DFT results

* amorphous gallium zinc oxide with an atomic Ga:Zn ratio of 2:1, Ga atom (neighbours O at 1.85, 1.86, 1.88 and 1.88 Å; nearest metal Ga at 3.13 Å; 4.32 Å from the defect) at an O vacancy holding one H (charge 0; as H on metal; the missing O was bonded to 2 Ga and 2 Zn; nearest metals Zn at 1.9 Å, Ga at 2.0 Å, Zn at 2.4 Å, Ga at 2.4 Å and Zn at 3.4 Å): HSE06 on r²SCAN geometries (remark: not checked against measurements; a learned potential made the glass; it may ionize in a larger cell; this method's Ga and In couplings were 30 to 70% too small in two measured radicals; the isotropic part lacks core polarization; this form is never the stable one in HSE06) A_iso(⁶⁹Ga) 125 MHz, principal ⁶⁹Ga hyperfine coupling constant of smallest magnitude 122 MHz, ⁶⁹Ga hyperfine principal value (intermediate in magnitude) 122 MHz, largest-magnitude principal value of the ⁶⁹Ga hyperfine tensor 130 MHz